| Compound | System | Method | Remark | Result |
|---|---|---|---|---|
| the reaction Ni(CO)4* → Ni(CO)3* + CO* on Al-terminated NiAl(100) | - | r²SCAN+rVV10//rev-vdW-DF2 | this method puts whole depositions too far uphill | reaction energy E_rxn, non-interacting separate adsorbates -1.05 eV |
| (0001) surface of β-Si3N4 covered by 6.0 NH2 and 6.0 NH per nm² | reaction N-AlCl2* + NH3 + NH3 → N-AlCl(NH2)* + NH3·HCl (co-reactant's ligand exchange; following N-H* + AlCl3 → N-AlCl2* + HCl; the grafted Al is bonded to one N and two NH2 of the surface), periodic surface cell, 1.50 nm² | ωB97M-V//r²SCAN+rVV10 | not checked against measurements; other bonds change too | pre-desorption reaction energy, from separated reactants to adsorbed products -0.42 eV |
| the reaction SiH2Cl2* → SiHCl2* + H* on Si-terminated C54-TiSi2(111) precovered with 5.9 I per nm² | 1.36 nm² cell | r²SCAN+rVV10//rev-vdW-DF2 | not checked against measurements; the surface itself rearranges; the layer rearranges into a lower form than its reference; an adsorbed state may be short-lived; the layer has a lower arrangement that the search missed | reaction energy E_rxn, non-interacting separate adsorbates 0.33 eV |
| La2Si2O7 (amorphous) | reaction La-O + NH3 → La-NH2 + H-O of one molecule with one La-O bond, at a representative 2.64 Å La–O bond, with the attacked La coordinated by 8 O, and the leaving O by 1 Si and 3 La at 94°, 98° and 113° to that bond | PBE0-D3(BJ) on r²SCAN+rVV10 geometries | the same calculation in r2SCAN+rVV10 missed its lab check on reaction energies; a learned potential made the glass; other bonds change too; the search is unsure in glasses with a metal; the attacked bond doesn't fully break | E(product) − E(empty glass) − E(free molecule) 1.00 eV |
| CH3N(a) → CH3(a) + N(a) on the Pt(111) facet | - | rev-vdW-DF2 | not checked against measurements | reaction energy E_rxn, non-interacting separate adsorbates 0.42 eV |
| (01-12) face of α-AlF3 after addition of one AlF3 formula unit | ligand transfer F* + Ga(NMe2)3 → NMe2* + GaF(NMe2)2, which hands NMe2 to the added Al atom (originally bonded to 5 F), 1.92 nm^2 surface supercell | RPBE//r²SCAN+rVV10 | not checked against measurements; the product has a lower form | reaction energy from the separated reactants to the separated products 0.24 eV; desorption energy of the product molecule 0.86 eV |
| dissociation of adsorbed CHCHCHCC into adsorbed CHCHCC and CH on the Al-terminated Ni2Al3(10-11) surface | - | r²SCAN+rVV10//rev-vdW-DF2 | not checked against measurements | reaction energy E_rxn, non-interacting separate adsorbates -0.68 eV |
| reaction Al(iPr-amd)I2* → Al(iPr-amd)I* + I* on Al/Cu-terminated η2-CuAl(001) (axes b < c < a) | iPr-amd: N,N'-diisopropylacetamidinate | RPBE//rev-vdW-DF2 | this method puts whole depositions too far uphill | reaction energy E_rxn, non-interacting separate adsorbates -0.15 eV |
| SiF2I2* ⟶ SiFI2* + F* on the Si-terminated ZrSi2(021) surface (c < a < b) | - | RPBE//rev-vdW-DF2 | not checked against measurements | reaction energy E_rxn, non-interacting separate adsorbates -0.58 eV |
| bixbyite In2O3(111) hydroxylated with 3.4 bridging OH nm⁻² | etch step *In + *OH + HBr(g) → *In-Br + H2O(g) (HBr turning OH into H2O), supercell cross-section 1.78 nm² | rev-vdW-DF2//r²SCAN+rVV10 | not checked against measurements | reaction energy from separated reactants to separated products -0.74 eV; ΔE_rxn (separated reactants → separated products, best site found) -1.19 eV; energy change on forming the adsorbed products from the separated reactants -1.65 eV |
| reaction Si2H6* + Br* → SiH3SiH2* + HBr* on Si-terminated tetragonal MoSi2(112) precovered with 6.5 Br per nm² | cell cross-section 1.24 nm^2 | rev-vdW-DF2 | not checked against measurements; the surface itself rearranges; the layer rearranges into a higher form than its reference, and a lower one may exist; the layer has a lower arrangement that the search missed | reaction energy E_rxn, non-interacting separate adsorbates 0.91 eV |
| CHCHCCH(O)CH2CHCC(a) → CHCHCCHO(a) + CH2CHCC(a) on the rhodium (100) surface | - | optB88-vdW//rev-vdW-DF2 | not checked against measurements | reaction energy E_rxn, non-interacting separate adsorbates -0.80 eV |
| the reaction RuF* → Ru* + F* on Ru/Si-terminated CsCl-type RuSi(110) precovered with 14.4 Ru per nm² | 0.97 nm² cell | RPBE//rev-vdW-DF2 | this method puts whole depositions too far uphill; the surface itself rearranges; the program warned about an electronic state | reaction energy E_rxn, non-interacting separate adsorbates 0.20 eV |
| amorphous SiO2 with 4.1 OH/nm² | reaction O-H* + O-SiHMe2* → (O)2SiMe2* + H2 (later ligand exchange; following O-H* + SiH2Me2 → O-SiHMe2* + H2; the grafted Si is bonded to one O of the surface), periodic surface cell, 1.45 nm² | ωB97M-V//r²SCAN+rVV10 with a CCSD(T) cluster correction | not checked against measurements; one patch of a glass that a learned potential made | reaction energy to the separated products -0.63 eV; reaction energy with products still adsorbed -0.69 eV; desorption energy E_des (gaseous product) 0.06 eV |
| the reaction CH3CH2CH3* → CH3CHCH3* + H* on Al/Cu-terminated θ-CuAl2(101) | - | optB88-vdW//rev-vdW-DF2 | not checked against measurements | reaction energy E_rxn, non-interacting separate adsorbates 0.23 eV |
| Si0.5Ge0.5(100)-(2×1), with one H on each dimer atom | etch step (*Ge)2GeH2 → the surface without it + GeH2(g) (GeH2 leaving; once the site has reacted with 1 H2), 1.22 nm² cell | rev-vdW-DF2//r²SCAN+rVV10 | r2SCAN+rVV10 missed its lab check on desorption; one random arrangement of the alloy | reaction energy to separated products 3.45 eV |
| GeSe (amorphous) | reaction Ge-Ge + H2 → Ge-H + H-Ge of one molecule with one Ge-Ge bond, at one 2.5 Å bond picked for a low product, with the attacked Ge bonded to 3 Se and 1 Ge, and the leaving Ge to 4 Ge at angles of 82°, 107° and 112° to the bond | r²SCAN+rVV10 | this method missed its lab check on reaction energies; a learned potential made the glass | E(product) − E(empty glass) − E(free molecule) 0.21 eV |
| the reaction ZrF3* → ZrF2* + F* on Al-terminated D023-ZrAl3(110) | - | r²SCAN+rVV10//rev-vdW-DF2 | this method puts whole depositions too far uphill | reaction energy E_rxn, non-interacting separate adsorbates 0.00 eV |
| H2* → 2 H* on Si-terminated tetragonal WSi2(112) with 12.1 O atoms per nm² preadsorbed | cell cross-section 1.24 nm^2 | RPBE//rev-vdW-DF2 | not checked against measurements; the surface itself rearranges; the layer rearranges into a higher form than its reference, and a lower one may exist; may include a further rebuilding of the surface; the products may have a lower form, or attract | reaction energy E_rxn, non-interacting separate adsorbates 0.11 eV |
| GeS2 (amorphous) | reaction Ge-S + HCl → Ge-Cl + H-S of one molecule with one Ge-S bond, one bond selected for low E_TS, r = 2.34 Å, CN(attacked Ge) = 2 S, CN(leaving S) = 2 Ge, θ(Ge–S–Ge) = 83° | r²SCAN+rVV10 | this method missed its lab check on reaction energies; a learned potential made the glass | E(product) − E(empty glass) − E(free molecule) -0.69 eV |
| N2H4* dissociation to 2 NH2* on Ir(211) with 1.6 ethylcyclopentadienyl (EtCp) per nm² | cell cross-section 1.82 nm^2 | r²SCAN+rVV10//rev-vdW-DF2 | not checked against measurements | reaction energy E_rxn, non-interacting separate adsorbates -2.62 eV |
| sp²-bonded amorphous BN | reaction B-N + HCl → B-Cl + H-N of one molecule with one B-N bond, one typical bond, r = 1.47 Å, θ(B–N–B) = 110°/122° to it, nearest neighbors of attacked B: 3 N, of leaving N: 3 B | rev-vdW-DF2 on r²SCAN+rVV10 geometries | the same calculation in r2SCAN+rVV10 missed its lab check on reaction energies; the glass is a bond-switching model; the molecule splits at another bond first | E(product) − E(empty glass) − E(free molecule) -0.19 eV |
| adsorbate-free In0.5Ga0.5As(110) | etch step (*AsH)(*Br)2GaBr → the surface without it + GaBr3(g) (GaBr3 leaving; once the site has reacted with 3 HBr), 1.46 nm^2 surface supercell | HSE06-D3(BJ)//r²SCAN+rVV10 | not checked against measurements; the alloy is an ordered stand-in | reaction energy to the separated products 1.98 eV |
| (2×1) Ge(100) with one hydrogen atom chemisorbed on each atom of the surface dimers | etch step (*Ge)2(*GeH)Ge• + SF4(g) → (*Ge)2(*GeH)GeF + SF3(g) (the dangling bond taking F from SF4), supercell cross-section 1.28 nm² | RPBE//r²SCAN+rVV10 | not checked against measurements; a structure isn't fully relaxed | reaction energy from separated reactants to separated products -0.82 eV; desorption energy E_des of the volatile product -0.46 eV |
| splitting of surface-bound HCOOH into surface-bound HCOO and one hydrogen adatom on ruthenium (0001) precovered with methylcyclopentadienyl at an areal density of 1.9 nm⁻² | cell cross-section 1.59 nm^2 | rev-vdW-DF2 | not checked against measurements | reaction energy E_rxn, non-interacting separate adsorbates -1.40 eV |
| Si32C16O48H32 model of organosilicate glass (SiCOH) in which one bridge in four is CH2 | reaction Si-O + CH3OH → Si-OCH3 + H-O of one molecule with one Si-O bond, minimum from a search over such bonds | PBE0-D3(BJ) on r²SCAN+rVV10 geometries | the same calculation in r2SCAN+rVV10 missed its lab check on reaction energies; the glass is a bond-switching model | E(product) − E(empty glass) − E(free molecule) -0.20 eV |
| dissociation of adsorbed CH4 into adsorbed CH3 and H on AlCl-precovered Al/Co-terminated CoAl(110) (4.4 AlCl/nm²) | cell cross-section 0.91 nm^2 | rev-vdW-DF2 | not checked against measurements; the program warned about an electronic state | reaction energy E_rxn, non-interacting separate adsorbates -0.29 eV |
| reaction Hf(CpH)(NH2)Cl* → Hf(CpH)Cl* + NH2* on Hf/N-terminated HfN(100) | - | rev-vdW-DF2 | this method puts whole depositions too far uphill | reaction energy E_rxn, non-interacting separate adsorbates 0.89 eV |
| amorphous Al2SiO5 | reaction Al-O + H2 → Al-H + H-O of one molecule with one Al-O bond, at one 1.74 Å bond picked as typical, with the attacked Al bonded to 4 O, and the leaving O to 3 Al at angles of 100° and 129° to the bond | PBE0-D3(BJ) on r²SCAN+rVV10 geometries | the same calculation in r2SCAN+rVV10 missed its lab check on reaction energies; a learned potential made the glass; other bonds change too; the search is unsure in glasses with a metal; the attacked bond doesn't fully break | E(product) − E(empty glass) − E(free molecule) 2.08 eV |
| amorphous SiOCN with 11% H (modelled as Si40O40N18C10H14) | reaction Si-N + H2S → Si-SH + H-N of one molecule with one Si-N bond, at one 1.74 Å bond picked for a low transition state, with the attacked Si bonded to 1 O, 1 N and 2 C, and the leaving N to 1 H and 2 Si at angles of 113° and 121° to the bond | r²SCAN+rVV10 | this method missed its lab check on reaction energies; the glass is a bond-switching model; the attacked bond doesn't fully break | E(product) − E(empty glass) − E(free molecule) 0.19 eV |
| CuCl(110) surface | ligand transfer Cl* + Zn(C2H5)2 → C2H5* + ZnCl(C2H5), which hands C2H5 to a top Cu atom (originally bonded to 3 Cl), 1.60 nm^2 surface supercell | r²SCAN+rVV10 | not checked against measurements; other bonds change too; the product has a lower form; the whole slab distorted, so it may not be the real surface | reaction energy from the separated reactants to the separated products 0.72 eV; desorption energy of the product molecule 1.13 eV |
| elementary step SiH4* → SiH3* + H* on the Si termination of NiSi2(111) at 9.5 nm⁻² Cl precoverage | cell cross-section 1.15 nm^2 | rev-vdW-DF2 | not checked against measurements; the surface itself rearranges; the layer rearranges into a higher form than its reference, and a lower one may exist | reaction energy E_rxn, non-interacting separate adsorbates 0.51 eV |